Relaxed structures from a DFT study of an As vacancy near the interface of Al2O3 on In-terminated InAs(001)

They can include metastable forms and reference structures, such as a clean host or a free molecule. Learned potentials proposed many of the starting structures, and made any amorphous part.

A periodic cell (Al124As79H4In96O208, net moment 1 μB), relaxed in HSE06:
511
Lattice="12.2171 12.2171 0 -12.2171 12.2171 0 -0.1269 -0.2775 28.9809" pbc="T T T"
In 3.314 5.479 0.026
In 3.294 17.722 0.029
O -2.058 22.252 0.039
In -9.493 12.429 0.323
In 2.682 12.412 0.324
In -5.881 8.795 0.499
In 6.316 8.78 0.516
In -0.262 9.024 0.532
In -0.259 21.264 0.545
In -3.258 6.188 0.614
In -2.913 11.81 0.63
In -6.037 15.267 0.639
In 6.133 15.275 0.631
In -3.258 18.387 0.599
In 9.272 11.836 0.677
As 1.431 4.22 1.478
As 1.404 16.447 1.454
As 4.461 7.346 1.663
As 4.479 19.583 1.655
As 1.459 10.598 1.797
As 1.485 22.834 1.79
As -1.464 13.579 1.887
As 10.755 13.586 1.913
As -7.785 13.735 1.877
As 4.388 13.735 1.865
As -4.768 10.632 2.004
As 7.414 10.628 2.009
As -1.586 7.47 2.148
As 7.543 16.835 2.145
As -1.575 19.66 2.121
As -4.659 16.831 2.163
In 3.008 8.987 3.222
In 3.032 21.22 3.219
In 0.085 5.826 3.257
In 2.856 15.256 3.349
In 0.087 18.036 3.265
In 2.9 3.034 3.37
In 9.054 9.074 3.434
In 5.895 12.185 3.432
In -3.035 15.175 3.385
In 9.155 15.172 3.37
In 5.904 6.071 3.516
In -3.15 9.112 3.494
In 0.023 12.087 3.458
In -6.274 12.189 3.454
In 5.918 18.304 3.512
In 0.045 24.314 3.456
As 1.5 7.471 4.811
As 1.528 19.687 4.796
As -1.497 4.429 4.889
As -7.737 10.53 4.876
As 4.446 10.527 4.868
As 7.561 13.65 4.87
As -4.625 13.67 4.908
As -1.49 16.656 4.91
As 4.418 16.693 4.941
As -1.579 22.811 4.911
As 4.439 4.474 4.99
As -4.689 7.575 4.979
As 7.506 7.58 4.953
As -1.595 10.657 4.999
As -10.713 13.665 4.96
As 1.471 13.669 4.954
In -3.123 18.217 6.348
In -0.036 21.207 6.341
In -3.097 5.972 6.359
In -0.057 8.995 6.372
In -9.202 12.087 6.433
In 2.976 12.083 6.416
In 9.071 12.107 6.417
In 6.023 15.161 6.404
In -0.075 2.907 6.482
In 2.94 6.027 6.49
In -6.17 9.114 6.485
In 6.01 9.098 6.466
In -0.083 15.116 6.513
In -6.138 15.181 6.469
In 2.977 18.259 6.482
In -3.113 12.23 6.555
As -1.593 7.477 7.926
As 1.42 10.578 7.922
As 4.526 13.593 7.941
As 7.585 16.674 7.908
As -1.598 19.721 7.88
As 1.456 22.761 7.899
As 1.427 4.456 7.997
As 4.496 7.555 7.974
As -4.641 10.629 8.015
As 7.546 10.61 7.981
As -7.676 13.618 7.959
As 10.583 13.613 7.973
As -4.588 16.727 7.975
As 1.459 16.674 7.966
As 4.562 19.746 7.983
As -1.692 13.844 8.171
In -9.196 9.079 9.44
In -0.16 12.099 9.414
In 3.008 15.151 9.443
In -3.139 21.221 9.422
In -0.099 24.256 9.432
In -0.141 5.932 9.518
In 6.031 5.999 9.459
In -3.125 9.004 9.456
In 2.993 9.114 9.461
In 6.042 12.13 9.541
In -9.236 15.132 9.473
In 9.06 15.154 9.489
In -0.285 18.013 9.453
In 6.08 18.171 9.483
In -6.125 12.189 9.555
In -2.97 15.691 9.87
As 1.449 19.617 10.747
As 1.491 7.493 10.877
As 1.457 13.568 10.948
As 1.407 1.373 10.966
As -4.624 7.473 11.021
As -1.592 10.536 10.964
As -7.714 10.631 11.018
As -4.578 13.799 11.024
As -7.672 16.604 10.989
As 4.572 16.579 10.991
As -4.617 19.678 10.987
As -1.6 22.729 10.96
As -1.652 4.392 11.099
As 4.515 10.594 11.058
As 7.563 13.665 11.073
In -3.102 17.827 12.222
In 2.962 18.167 12.312
In 0.027 21.128 12.307
In 2.971 5.947 12.397
In 0.033 9.021 12.396
In -3.157 12.084 12.416
In -6.211 9.006 12.481
In 6.073 8.99 12.529
In -9.285 12.144 12.542
In 9.121 12.073 12.492
In -0.119 2.796 12.584
In -3.127 5.982 12.637
In 2.988 12.133 12.593
In -6.223 15.094 12.652
In 6.026 15.127 12.68
In 0.197 14.686 12.916
As -1.407 19.43 13.648
As -1.387 7.497 13.915
As 4.403 7.496 13.927
As -4.733 10.643 13.92
As 4.345 19.713 13.876
As 1.397 22.704 13.932
As 1.443 4.425 13.966
As 1.4 10.587 14.03
As 7.567 10.6 13.987
As 1.5 16.646 13.989
As -4.768 16.749 14.137
As -1.634 13.352 14.223
As 10.662 13.42 14.209
As -7.801 13.579 14.199
As 7.449 16.753 14.237
As 4.459 13.603 14.252
In -2.896 21.148 14.976
In -3.028 9.135 15.16
In -3.518 14.808 15.332
In 8.772 14.792 15.393
In 3.17 3.268 15.53
In 0.006 5.925 15.531
In -9.308 9.105 15.535
In 2.965 9.13 15.534
In -0.037 18.12 15.511
In 5.744 5.975 15.638
H -3.984 7.676 15.634
In 3.176 15.466 15.642
In 5.637 18.217 15.623
H -3.997 19.905 15.592
In -6.369 11.853 15.675
In 5.906 11.86 15.714
In -0.214 23.785 15.685
In -0.228 11.683 15.828
O -5.053 13.514 15.977
O 7.204 13.528 16.014
O -7.499 10.057 16.099
O 4.773 10.053 16.136
O -1.225 21.995 16.164
O -1.234 9.89 16.273
O 4.017 4.983 16.497
O 3.943 17.235 16.545
O -1.297 17.203 16.736
O -1.322 5.121 16.766
O -5.854 7.514 16.895
O 6.443 7.512 16.933
O 1.415 6.68 16.976
O 1.325 18.935 16.967
O 3.754 19.899 17.093
O 3.826 7.666 17.166
Al -7.069 8.736 17.194
Al 5.215 8.726 17.223
O -3.943 9.759 17.249
O -11.104 12.265 17.214
O 1.256 12.256 17.238
O 2.383 2.58 17.341
O 8.574 9.68 17.41
O -3.28 14.82 17.366
O 2.327 14.811 17.427
O 8.897 14.869 17.443
O 1.75 9.569 17.456
O -2.44 19.785 17.489
O 1.709 21.832 17.463
Al 3.054 6.073 17.573
O -2.495 7.693 17.6
Al -4.288 8.018 17.572
Al 8.02 7.977 17.593
Al 2.96 18.339 17.624
Al -4.997 13.511 17.74
O -0.788 13.767 17.683
O -4.068 17.455 17.74
Al -2.411 18.037 17.702
O -0.767 1.84 17.826
Al -2.422 5.923 17.768
Al -1.489 9.143 17.842
Al 7.256 13.565 17.783
Al -1.667 21.409 17.783
Al 0.908 1.667 17.928
O -4.064 5.318 17.863
O -6.251 12.248 17.897
O 6.017 12.269 17.931
Al 0.892 13.832 18.003
Al 1.33 8.026 18.126
Al 1.22 20.295 18.112
Al -10.397 11.13 18.37
Al 1.895 11.078 18.367
O -3.592 12.609 18.392
Al -3.566 10.892 18.512
O 8.65 12.675 18.467
Al -4.022 15.915 18.518
O -6.555 9.591 18.599
O 5.838 9.609 18.575
Al 8.718 10.962 18.587
Al -2.258 13.877 18.622
Al 8.181 15.977 18.603
Al 9.975 13.977 18.731
O -5.524 14.953 18.691
O -1.808 10.602 18.796
O 10.486 10.718 18.766
O 6.696 14.98 18.76
O 2.629 4.85 18.947
O -0.224 8.411 18.9
O 3.465 11.346 18.916
O -8.825 11.462 18.893
O -0.324 20.695 18.88
Al 2.938 3.109 18.958
Al -7.154 11.205 18.967
Al 5.147 11.186 18.99
O 2.541 17.088 18.998
Al 2.803 15.338 19.076
O 2.426 7.327 19.311
O 7.649 7.63 19.344
O -4.699 7.694 19.3
O 2.387 19.586 19.252
O -6.666 17.311 19.414
O 5.504 17.324 19.449
O -2.176 5.892 19.509
O -2.272 18.047 19.457
O 1.595 2.113 19.596
O 1.461 14.326 19.675
O 0.804 11.457 19.839
O -3.084 15.115 19.799
O -3.018 3.043 19.88
Al -5.86 6.488 19.91
Al 6.378 6.478 19.897
O -4.208 10.195 19.946
O -11.425 11.543 19.881
O 8.063 10.227 19.992
Al -6.403 15.725 20.035
Al -1.004 11.448 20.119
Al 11.207 11.525 20.148
O -7.98 14.844 20.084
O 4.17 14.844 20.117
Al 5.746 15.735 20.062
Al -5.678 9.136 20.182
Al 6.608 9.152 20.211
O -1.579 13.093 20.224
O -0.729 15.666 20.231
O 0.244 6.152 20.338
O 5.29 7.82 20.288
O 10.606 13.157 20.322
O 0.178 18.455 20.336
Al 1.958 5.682 20.411
O -6.986 7.799 20.355
O -0.674 3.38 20.505
Al 3.583 7.884 20.525
Al -1.122 17.288 20.522
Al 1.851 17.88 20.459
Al 3.515 20.114 20.509
Al -1.077 5.025 20.554
Al -0.592 7.785 20.558
Al -0.602 20.098 20.56
O -6.69 10.781 20.741
Al -3.21 18.893 20.739
O 5.575 10.736 20.762
Al -3.147 6.586 20.868
O -2.335 20.407 20.938
Al 0.84 2.793 21.033
O -2.338 8.14 20.967
O -9.248 9.413 21.227
O 3.001 9.378 21.228
Al -2.128 14.53 21.231
Al 0.57 14.975 21.187
O -4.761 6.069 21.255
O -4.771 18.303 21.259
Al -2.129 2.392 21.382
Al -3.306 9.718 21.413
Al 1.605 12.082 21.355
Al -10.667 12.179 21.402
O 3.132 6.481 21.482
Al 8.944 9.747 21.461
O -1.611 10.505 21.499
O 10.618 10.555 21.525
O 3.032 18.726 21.482
O 1.729 4.219 21.569
O 3.355 12.229 21.581
O -8.911 12.311 21.61
O -6.259 13.298 21.626
Al -7.962 13.857 21.635
O -5.494 15.792 21.562
O 6.665 15.794 21.583
O 1.545 16.453 21.614
O 5.923 13.289 21.662
Al 4.206 13.828 21.657
O -2.097 5.507 21.889
O -4.89 8.813 21.934
O 7.375 8.8 21.941
Al -8.133 10.65 21.91
Al 4.121 10.597 21.928
O -2.113 17.836 21.863
O 0.298 8.246 21.95
O 0.28 20.542 21.971
O 0.834 1.411 22.11
O 1.03 13.511 22.129
Al -5.611 11.727 22.213
O -3.927 11.178 22.317
Al 6.609 11.739 22.261
O 0.868 10.873 22.407
O 8.285 11.163 22.387
O -3.383 13.928 22.379
O 8.758 13.895 22.36
Al 1.675 9.286 22.48
O -0.907 14.929 22.525
Al 1.663 21.58 22.503
O 0.86 23.18 22.459
Al -5.111 14.38 22.581
Al 7.059 14.394 22.611
Al -5.162 5.139 22.722
Al -5.128 17.379 22.714
O -8.322 14.907 22.94
Al 3.986 18.616 22.944
O -1.246 2.984 22.951
Al 4.047 6.41 22.96
O 3.835 14.884 22.951
O -6.921 17.389 22.989
O 5.238 17.38 22.982
O 4.851 7.92 23.11
Al -0.767 10.709 23.056
O -6.847 10.936 23.148
Al -0.78 23.024 23.092
O -7.421 7.9 23.158
O 5.384 10.91 23.176
Al 1.513 4.583 23.346
O 0.14 5.609 23.412
Al -5.713 8.149 23.378
Al 6.55 8.165 23.394
Al -3.206 12.405 23.432
Al 1.386 16.828 23.385
O -3.776 4.345 23.523
O -1.324 12.366 23.498
Al 8.979 12.432 23.471
O 10.852 12.457 23.511
O -3.704 16.656 23.506
O 0.028 17.899 23.502
Al -1.771 4.947 23.597
O -9.189 10.41 23.588
O 3.037 10.368 23.591
Al -0.018 13.76 23.589
Al -1.899 17.498 23.625
Al -0.142 1.716 23.653
Al 0.025 7.422 23.8
O 1.81 8.2 23.82
O -5.041 12.81 23.758
O 7.151 12.805 23.8
Al 0.002 19.76 23.816
Al 4.774 15.943 23.911
Al -7.38 15.955 23.915
O 1.768 20.49 23.85
O 2.861 5.564 24.034
O -5.018 6.618 23.97
O 2.778 17.807 24.035
O -4.985 18.853 24
O -0.699 9.341 24.156
O -5.789 15.114 24.158
O 6.337 15.08 24.187
O -0.701 21.657 24.195
O 1.086 3.145 24.265
O -1.733 6.722 24.291
O 1.022 15.348 24.266
O -1.811 19.162 24.32
Al -7.931 11.322 24.431
Al 4.276 11.292 24.443
O -3.278 11.344 24.939
O -5.654 9.091 24.955
O 6.586 9.092 24.979
Al 2.677 9.16 25.049
O 8.938 11.369 24.982
O -7.698 12.912 25.034
Al -3.9 3.64 25.127
Al -9.55 9.212 25.068
O 4.49 12.881 25.057
Al -3.87 15.87 25.084
O 0.628 0.924 25.243
O 0.689 13.076 25.218
O -2.161 4.154 25.341
Al -5.686 13.512 25.312
Al 6.486 13.51 25.341
O -2.112 16.418 25.254
O 4.539 4.536 25.539
Al -4.718 10.467 25.524
O 4.482 16.756 25.531
Al 7.499 10.482 25.557
Al 3.42 5.949 25.717
O 0.415 7.529 25.683
O 3.603 7.745 25.742
Al 3.394 18.194 25.707
O 0.352 19.798 25.707
Al -4.918 6.407 25.762
O 4.219 10.147 25.787
O -8 10.18 25.777
Al -4.875 18.646 25.793
O 3.557 19.999 25.766
Al 1.325 2.477 25.872
Al -0.222 9.261 25.884
O -4 14.247 25.861
O 8.168 14.242 25.91
Al 1.314 14.664 25.851
Al -0.227 21.553 25.926
Al -1.783 6.882 26.015
O 1.447 10.135 25.996
O 1.442 22.413 26.017
Al -1.745 19.2 26.064
O -4.98 4.634 26.167
Al 5.22 8.445 26.185
Al -7.019 8.456 26.166
O -5.746 11.747 26.202
O 6.45 11.743 26.235
O -4.925 16.861 26.157
O -0.82 10.916 26.404
Al -11.525 11.824 26.434
Al 0.702 11.76 26.415
O -6.395 6.881 26.53
O -3.48 7.096 26.485
Al -2.502 11.183 26.54
O -3.449 19.343 26.537
O -0.826 23.192 26.459
O 5.865 6.882 26.572
Al 9.702 11.209 26.583
Al -8.085 13.624 26.603
Al 4.094 13.598 26.619
O -6.547 14.483 26.658
O 5.621 14.472 26.694
O -9.427 14.605 26.704
O 2.763 14.592 26.712
Al -6.518 16.274 26.768
Al -1.284 16.275 26.794
Al 5.639 16.265 26.76
Al -1.303 4.038 26.856
O -1.487 8.425 26.893
O -3.772 9.964 26.912
O 0.204 3.151 27.023
O -0.8 5.718 27.04
O 8.439 9.983 26.953
O 0.201 15.359 26.993
O -0.801 17.959 27.03
O -1.477 20.719 26.97
O 2.321 5.676 27.072
Al -7.086 11.002 27.099
Al 5.108 10.985 27.114
O 2.303 17.917 27.07
Al 0.766 6.61 27.163
Al 0.765 18.856 27.171
Al -3.479 14.037 27.581
Al 8.714 14.042 27.624
Al -3.098 8.569 27.738
O -6.697 9.422 27.715
O 5.51 9.41 27.736
O -8.139 12.218 27.74
O 4.038 12.189 27.749
O -2.735 12.437 27.699
O 9.458 12.448 27.749
Al -3.105 20.821 27.805
O -2.132 2.901 27.925
O -2.129 15.138 27.861
O -11.228 12.617 28.01
O 0.96 12.579 27.989
H -3.041 17.273 28.143
H -2.994 5.077 28.164
O -7.183 16.484 28.392
O 4.997 16.498 28.39
O 0.941 7.58 28.551
O 0.946 19.82 28.559
In -0.249 2.09 28.824
O -4.668 13.93 28.806
In -0.264 14.305 28.787
O -4.183 7.762 28.927
O -2.161 9.739 28.94
O 7.527 13.934 28.851
O -4.189 19.982 28.97

A periodic cell (Al124As79H4In96O208, charge -1), relaxed in HSE06:
511
Lattice="12.2171 12.2171 0 -12.2171 12.2171 0 -0.1269 -0.2775 28.9809" pbc="T T T"
In 3.277 5.481 0.018
In 3.318 17.69 0.023
In -9.532 12.403 0.319
In 2.688 12.377 0.315
In 6.331 8.746 0.48
In -5.906 8.807 0.527
In -0.249 21.223 0.485
In -3.292 6.153 0.607
In -0.283 9.008 0.565
In -2.919 11.794 0.639
In -6.068 15.242 0.603
In -3.24 18.365 0.579
In 9.294 11.793 0.657
In 6.149 15.252 0.666
As 1.404 4.217 1.475
As 1.426 16.425 1.454
As 4.453 7.341 1.636
As 4.476 19.556 1.666
As 1.468 10.567 1.794
As 1.462 22.803 1.781
As -1.458 13.547 1.898
As 10.748 13.564 1.905
As -7.818 13.724 1.858
As 4.403 13.694 1.858
As -4.777 10.624 2.012
As 7.419 10.603 1.978
As -1.61 7.421 2.139
As -4.665 16.808 2.114
As -1.56 19.648 2.095
As 7.543 16.814 2.184
In 3.019 8.967 3.232
In 0.088 18.016 3.249
In 3.015 21.199 3.215
In 0.075 5.811 3.282
In 2.884 15.23 3.334
In 2.874 3.021 3.358
In 9.065 9.062 3.407
In 5.909 12.148 3.434
In -6.309 12.181 3.436
In 9.152 15.132 3.396
In -3.046 15.156 3.355
In 5.904 6.055 3.471
In -3.17 9.059 3.481
In 0.034 12.053 3.451
In 5.908 18.289 3.538
In 0.036 24.293 3.454
As 1.513 7.453 4.828
As 1.516 19.667 4.79
As -1.508 4.41 4.906
As 4.425 4.47 4.947
As 7.494 7.578 4.903
As -7.752 10.512 4.869
As 4.46 10.499 4.88
As -1.582 10.582 4.948
As -4.642 13.646 4.866
As 1.518 13.621 4.913
As 7.548 13.617 4.902
As -1.497 16.635 4.878
As -1.589 22.794 4.911
As -4.71 7.564 5.003
As -10.716 13.641 4.96
As 4.405 16.675 4.956
In -3.141 18.219 6.292
In -0.046 21.188 6.338
In -3.111 5.96 6.375
In -0.045 8.981 6.393
In -9.205 12.064 6.443
In -3.136 12.131 6.449
In 2.995 12.061 6.434
In 9.064 12.066 6.449
In -0.034 15.085 6.428
In 5.997 15.139 6.432
In -6.168 15.163 6.41
In -0.069 2.891 6.486
In 2.977 6.018 6.506
In -6.205 9.104 6.508
In 6.028 9.069 6.476
In 2.945 18.238 6.492
As -1.621 19.702 7.847
As -1.6 7.471 7.931
As 1.439 10.561 7.941
As -7.665 13.609 7.947
As -4.617 16.707 7.881
As 7.562 16.67 7.919
As 1.442 22.743 7.901
As 1.442 4.444 7.989
As 4.56 7.512 8.014
As -4.65 10.62 8.006
As 7.55 10.561 8.026
As 4.488 13.597 7.983
As 10.58 13.605 7.973
As -1.607 13.658 7.968
As 1.424 16.653 7.953
As 4.526 19.728 7.995
In -2.733 15.605 9.429
In -0.525 17.798 9.357
In -0.1 24.252 9.434
In -0.133 5.922 9.502
In -3.119 9.019 9.462
In 3.037 9.104 9.458
In -0.07 12.134 9.473
In 6.015 12.103 9.546
In -9.219 15.123 9.467
In 2.892 15.103 9.503
In 9.05 15.148 9.483
In -6.089 18.177 9.512
In 6.041 18.155 9.504
In -3.14 21.137 9.473
In 2.947 21.233 9.467
In -6.064 12.241 9.561
As 1.302 19.504 10.697
As 1.5 7.481 10.849
As -1.6 22.719 10.948
As 1.421 1.372 10.962
As -4.64 7.483 11.007
As -7.714 10.639 10.977
As -1.597 10.574 10.957
As -4.428 13.907 10.952
As -7.653 16.593 10.989
As 4.493 16.595 10.993
As -1.652 4.392 11.08
As 4.474 10.617 11.088
As 7.545 13.666 11.054
As 1.198 13.806 11.097
As -4.439 19.489 11.111
In 0.016 9.013 12.342
In 2.866 18.182 12.347
In 0.053 21.141 12.289
In 2.966 5.934 12.38
In 6.109 8.927 12.456
In -6.206 9.044 12.47
In 9.118 12.075 12.458
In -9.23 12.175 12.539
In -3.102 12.174 12.456
In 2.856 12.28 12.54
In -0.112 2.806 12.565
In -3.129 5.993 12.61
In -6.123 15.129 12.612
In 5.99 15.144 12.637
In -0.586 15.41 12.677
In -2.769 17.788 12.714
As 4.346 19.736 13.848
As -1.397 7.511 13.889
As 4.395 7.507 13.879
As 7.504 10.628 13.914
As -4.726 10.695 13.897
As -1.34 19.684 13.896
As 1.427 22.744 13.911
As 1.439 4.43 13.968
As 1.409 10.573 13.961
As 1.416 16.652 13.969
As -1.571 13.425 14.242
As 10.657 13.427 14.176
As -7.725 13.615 14.18
As 4.439 13.616 14.208
As -4.741 16.718 14.242
As 7.449 16.754 14.193
In -3.008 9.19 15.136
In -3.001 21.327 15.126
In -3.477 14.744 15.403
In 8.76 14.793 15.356
In 3.191 3.28 15.515
In -0.005 5.953 15.516
In -9.274 9.137 15.503
In 2.955 9.152 15.491
In 3.153 15.505 15.531
In 5.712 6.008 15.601
H -3.969 7.748 15.637
In 0.038 18.167 15.558
In 5.678 18.247 15.581
In -0.205 11.65 15.721
In -6.334 11.875 15.713
In 5.889 11.872 15.681
H -3.948 19.896 15.656
In -0.189 23.835 15.663
O 7.2 13.527 15.991
O -7.484 10.088 16.118
O 4.745 10.084 16.108
O -5.05 13.524 16.056
O -1.226 22.095 16.24
O -1.231 9.894 16.268
O 3.998 5.014 16.491
O 3.996 17.235 16.496
O -1.333 5.15 16.75
O -1.304 17.368 16.788
O 6.386 7.54 16.892
O -5.838 7.55 16.879
O 1.381 6.712 16.978
O 1.397 18.924 17.018
O 3.762 7.705 17.108
O 3.769 19.918 17.122
Al -7.059 8.76 17.205
Al 5.164 8.752 17.195
O -11.068 12.278 17.198
O 1.157 12.292 17.236
O 2.396 2.594 17.331
O -3.934 9.824 17.259
O 8.302 9.8 17.253
O 2.377 14.831 17.356
O -3.299 14.861 17.448
O 8.921 14.865 17.404
O 1.742 9.631 17.474
O 1.737 21.841 17.466
Al 3.022 6.101 17.559
O -2.494 7.73 17.605
Al -4.277 8.082 17.558
Al 7.948 8.065 17.574
Al 3.035 18.317 17.584
O -2.482 19.939 17.617
O -0.755 1.817 17.799
O -4.06 5.325 17.843
Al -2.427 5.956 17.756
Al -4.973 13.553 17.817
Al 7.26 13.556 17.758
O -0.758 14.028 17.836
Al -2.408 18.168 17.785
Al -1.485 21.401 17.835
Al 0.923 1.675 17.913
Al -1.488 9.185 17.852
O 6.011 12.273 17.914
O -4.043 17.543 17.883
O -6.219 12.271 17.963
Al 0.92 13.9 17.956
Al 1.336 8.074 18.117
Al 1.342 20.291 18.14
Al -10.381 11.144 18.363
Al 1.847 11.145 18.381
O 8.662 12.664 18.43
Al -3.559 10.946 18.535
Al 8.664 10.94 18.516
O -3.564 12.669 18.48
Al -4.008 3.759 18.559
O -6.554 9.607 18.618
O 5.682 9.611 18.597
Al -4.002 15.977 18.598
Al -2.24 13.967 18.734
Al 9.98 13.965 18.698
O 6.721 14.986 18.726
O -1.798 10.651 18.808
O 10.426 10.653 18.785
O -5.492 14.99 18.775
O 2.609 4.867 18.936
O -0.219 8.448 18.904
O -8.818 11.478 18.91
O 3.418 11.482 18.907
O -0.221 20.666 18.904
Al 2.934 3.129 18.952
Al -7.145 11.224 19.001
Al 5.092 11.228 18.971
Al 2.934 15.354 18.971
O 2.627 17.095 18.967
O 2.432 7.347 19.295
O -4.681 7.719 19.283
O 7.539 7.719 19.296
O 2.44 19.583 19.322
O 5.531 17.332 19.433
O -2.176 5.9 19.495
O -6.686 17.341 19.452
O -2.155 18.133 19.528
O 1.591 2.125 19.582
O 1.6 14.355 19.621
O -3.015 3.031 19.847
Al -5.83 6.5 19.881
Al 6.395 6.503 19.904
O 8.027 10.223 19.947
O -11.447 11.537 19.857
O 0.774 11.534 19.877
O -2.99 15.267 19.883
O -4.198 10.218 19.957
Al 5.8 15.745 20.041
Al 11.179 11.51 20.136
O 4.235 14.849 20.08
O -7.994 14.864 20.089
Al -6.424 15.759 20.072
Al -5.659 9.152 20.189
Al 6.561 9.153 20.178
Al -1.036 11.51 20.154
O 0.239 6.18 20.339
O -1.606 13.15 20.326
O 10.606 13.151 20.294
Al 1.948 5.697 20.404
O -6.941 7.806 20.375
O 5.27 7.813 20.356
Al 1.962 17.915 20.439
O 0.254 18.389 20.351
O -0.681 3.391 20.483
Al -1.074 5.041 20.543
Al 3.563 7.903 20.537
O -0.651 15.605 20.532
Al -0.593 20.021 20.546
Al -0.582 7.82 20.557
Al -1.059 17.25 20.564
Al 3.57 20.134 20.558
O 5.536 10.786 20.746
O -6.69 10.792 20.769
Al -3.133 6.608 20.852
Al -3.121 18.814 20.894
Al 0.827 2.796 21.02
O -2.327 8.161 20.959
O -2.33 20.375 20.977
Al 0.862 15.027 21.079
O -4.74 6.068 21.225
O -9.235 9.428 21.238
O 2.973 9.411 21.22
O -4.734 18.29 21.258
Al -2.13 2.389 21.353
Al -3.301 9.738 21.426
Al 8.917 9.731 21.419
Al -10.689 12.173 21.385
Al 1.528 12.161 21.41
Al -2.109 14.61 21.388
O 3.1 6.5 21.49
O -1.625 10.537 21.523
O 10.592 10.543 21.507
O 3.107 18.735 21.515
O 1.703 4.23 21.557
O -8.934 12.323 21.608
O 3.286 12.301 21.608
O 5.928 13.291 21.645
Al -7.994 13.876 21.644
Al 4.233 13.851 21.628
O -5.522 15.805 21.596
O 6.696 15.788 21.57
O 1.746 16.46 21.609
O -6.297 13.316 21.671
O -2.096 5.518 21.878
O -4.866 8.809 21.931
O 7.346 8.808 21.923
Al -8.145 10.675 21.934
Al 4.076 10.652 21.903
O -2.071 17.728 21.909
O 0.281 20.502 21.941
O 0.293 8.285 21.954
O 0.817 1.407 22.091
O 0.838 13.617 22.125
Al -5.625 11.749 22.239
Al 6.59 11.722 22.226
O -3.953 11.17 22.347
O 8.268 11.157 22.345
O 8.764 13.884 22.339
O -3.445 13.894 22.356
O 0.835 23.162 22.427
Al 1.658 9.332 22.499
O 0.841 10.931 22.45
Al 1.632 21.563 22.464
Al -5.139 14.401 22.626
Al 7.071 14.377 22.598
Al -5.13 5.134 22.687
Al -5.127 17.36 22.732
O -1.251 2.979 22.927
O -8.397 14.934 22.931
O 3.855 14.904 22.923
O 5.283 5.172 23.007
Al 4.031 6.405 22.961
O -1.228 15.188 22.97
O 5.293 17.372 22.998
Al 4.054 18.623 22.97
Al -0.797 10.76 23.087
O 5.35 10.921 23.149
Al -0.803 22.995 23.073
O -7.39 7.922 23.189
O 4.829 7.909 23.16
O -6.858 10.949 23.173
Al 1.489 4.58 23.336
O 0.121 5.616 23.42
Al 6.538 8.149 23.371
Al -5.679 8.161 23.373
Al -3.239 12.415 23.448
Al 8.972 12.41 23.437
Al 1.567 16.827 23.409
O 0.177 17.841 23.442
O -3.763 4.342 23.511
O -1.366 12.424 23.508
O 10.843 12.438 23.489
O -3.756 16.547 23.537
Al -0.16 1.707 23.637
Al -1.786 4.952 23.586
O 3.005 10.381 23.583
O -9.208 10.45 23.596
Al -1.724 17.181 23.616
Al -0.139 13.912 23.665
Al 0.014 7.435 23.807
O 1.795 8.212 23.816
O -5.056 12.807 23.797
O 7.15 12.783 23.778
Al 0.036 19.666 23.795
O 1.768 20.496 23.812
O -4.987 6.62 23.931
Al 4.805 15.931 23.915
Al -7.434 15.956 23.92
O 2.835 5.559 24.026
O -4.968 18.842 23.968
O 2.914 17.833 24.096
O -0.722 9.367 24.16
O -5.892 15.071 24.189
O 6.367 15.055 24.182
O -0.733 21.623 24.166
O 1.066 3.142 24.257
O -1.759 6.726 24.288
O 1.115 15.363 24.287
O -1.708 18.959 24.293
Al 4.258 11.278 24.432
Al -7.95 11.354 24.443
O 6.579 9.077 24.949
O -5.649 9.076 24.97
O -3.286 11.33 24.951
O 8.929 11.35 24.952
O 4.474 12.865 25.046
Al 2.621 21.458 25.039
Al -3.915 3.616 25.107
Al 2.652 9.151 25.063
O -7.709 12.936 25.059
Al -3.85 15.861 25.146
O 0.59 0.929 25.239
O -2.178 4.146 25.331
O 0.611 13.126 25.252
Al -5.726 13.525 25.336
Al 6.498 13.469 25.329
O -2.121 16.389 25.355
Al -4.736 10.474 25.537
Al 7.497 10.453 25.525
O 4.498 16.632 25.55
O 4.489 4.53 25.553
Al 3.366 5.939 25.715
Al -5.003 6.366 25.704
O 0.416 7.552 25.684
O 0.393 19.787 25.677
O 3.573 7.729 25.764
O 4.21 10.122 25.766
O -8 10.209 25.775
Al 3.656 18.259 25.777
Al -4.86 18.626 25.761
O 3.477 20.085 25.79
Al 1.303 2.475 25.866
Al -0.254 9.255 25.888
O -4.03 14.241 25.903
O 8.172 14.222 25.903
Al 1.332 14.675 25.886
Al -0.24 21.526 25.886
Al -1.894 6.864 26.004
O 1.426 10.151 25.989
Al -1.701 19.123 26.026
O 1.414 22.429 25.99
Al 5.212 8.417 26.149
Al -7.085 8.494 26.098
O -5.762 11.746 26.227
O 6.447 11.709 26.209
O 7.216 16.829 26.154
O -4.947 16.851 26.169
O -6.641 6.771 26.272
O -0.84 10.901 26.43
Al -11.563 11.82 26.421
Al 0.671 11.771 26.415
O -0.85 23.166 26.435
O 5.881 6.87 26.536
O -3.6 7.088 26.466
O -3.417 19.303 26.488
Al -2.522 11.171 26.552
Al 9.685 11.19 26.557
Al 4.099 13.549 26.625
Al -8.104 13.616 26.639
O 5.644 14.387 26.707
O -6.572 14.484 26.718
O -9.463 14.575 26.721
Al -1.321 4.033 26.844
O 2.761 14.525 26.773
Al 5.653 16.162 26.768
Al -6.549 16.284 26.769
O -1.562 8.405 26.852
O 8.44 9.945 26.915
O -3.807 9.972 26.939
Al -1.27 16.273 26.879
O -1.463 20.668 26.929
O 0.196 3.169 27.018
O -0.864 5.729 27.023
O 0.223 15.361 27.038
O -0.713 17.943 27.032
O 2.263 5.664 27.067
Al 5.113 10.945 27.095
Al -7.091 10.982 27.118
O 2.441 17.944 27.072
Al 0.865 18.851 27.125
Al 0.71 6.609 27.153
Al -3.478 14.019 27.613
Al 8.714 14.025 27.619
Al -3.142 8.566 27.749
O -6.7 9.367 27.685
O 5.514 9.373 27.706
O 4.045 12.136 27.747
O -2.736 12.421 27.715
O 9.437 12.421 27.731
Al -3.091 20.774 27.747
O -8.151 12.194 27.76
O -2.135 2.888 27.917
O -2.113 15.102 27.917
O -11.264 12.605 28.004
O 0.95 12.55 28.004
H -3.076 5.058 28.134
H -2.942 17.278 28.12
O -7.214 16.498 28.394
O 5.038 16.464 28.394
O 0.889 7.567 28.547
O 0.999 19.819 28.522
In -0.253 2.096 28.823
O -4.665 13.895 28.841
In -0.24 14.273 28.813
O -4.23 7.733 28.919
O 7.543 13.939 28.859
O -4.18 19.942 28.919
O -2.185 9.703 28.951
O -2.177 21.939 28.973
